| compound | symmetry | method | remark | energy of mixing from Zr3TiN and Zr3VN in the C2/m structure [meV/atom] |
|---|---|---|---|---|
| Zr₆TiVN₂ | Cm | PET-OMat-S (machine-learned potential) | doubtful: the cell and its end members may not have kept one structure | 5.509 |